At the HSE06 level, a (110) surface slab of intermetallic Mn4FePtNi4 (about 9 Å thick (on the ordered crystal's own axes)) shows a workfunction of 3.76 eV.

At the HSE06 level, a (100) film of IrNi4 (about 8 Å thick ({310} on the underlying cubic axes), with Fe for the outermost Ni) (remark: doubtful) shows a workfunction of 4.10 eV.

At the r2SCAN level, the (100) surface of GaAl2PAs2 in Immm (5.4 Å film) shows a workfunction of 4.84 eV.

According to N12, the (100) surface of Y2RhAl4Ge2 in I4/mmm (6.2 Å film) has a workfunction of 3.77 eV.

According to BEEF-vdW, a (0001) surface slab of V (about 11 Å thick, with Nb for the outermost V) has a workfunction of 3.59 eV.

At the r2SCAN+rVV10 level, a (010)-oriented Al2InIr2NiTi3 surface in Amm2 (6.2 Å film) shows a workfunction of 4.42 eV.

At the HISS level, the (010) surface of La5NS4 in R-3m (7.9 Å film) shows a workfunction of 2.08 eV.

At the HSE06 level, the (100) face of calcium ruthenium iridium silicide (CaRuIrSi2) in I-4m2 (8.2 Å film) shows a workfunction of 4.28 eV.

According to r2SCAN, the (001) surface of Au3Ag4In2 in C2/m (8.2 Å film) has a workfunction of 4.55 eV.

At the r2SCAN level, a (11-20) surface slab of zirconium oxide (Zr3O) (about 11 Å thick, with Hf for the outermost Zr) shows a workfunction of 3.47 eV.

According to PBEsol, a (110)-oriented intermetallic AuInSn surface in F-43m (11.7 Å film) has a workfunction of 4.35 eV.

At the PBEsol level, the (10-10) face of titanium silicide (Ti5Si) in R32 (7.2 Å film) shows a workfunction of 3.50 eV.